- GeSi2C2Sn (space group P3m1), (11-20) surface, 7.0 Å film: DFT (PBEsol) electron affinity (EA) 4.3 eV
- Sc3InAl2Sb6 (space group P4mm, #99), neutral Al_In, 48-atom cell, μ_i = μ_i(pure element): DFT (PBEsol) (remark: doubtful: it includes the strain energy of another functional's geometry) formation energy E_f 0.0 eV
- CaCdF4 (space group C2/m), (100) surface, 6.2 Å film: PBEsol+D3 (remark: doubtful: it includes the strain energy of another functional's geometry) γ_surf 0.7 J m⁻²
- ordered Cd0.5Hg0.5Te (11-20) surface (space group P3m1, #156), 6.9 Å thick: DFT (PBEsol) electron affinity (EA) 3.9 eV
- LaAlRu (space group Imma, #74): PET-OMat-S (machine-learned potential) θ_D from the mean sound velocity 268.5 K
- Pt (space group Fm-3m), neutral H interstitial, 27-atom cell: DFT (r2SCAN) (remark: doubtful) DOS near E_F (about ±0.4 eV) 1.376 states/eV per atom
- ordered W0.5Mo0.5GeSi (010) surface (space group Cm, #8), 8.2 Å thick: PET-OMat-S (machine-learned potential) γ_surf 2.1 J m⁻²
- B2 CoGa (110) surface, 10.2 Å thick: DFT (PBE) work function 4.8 eV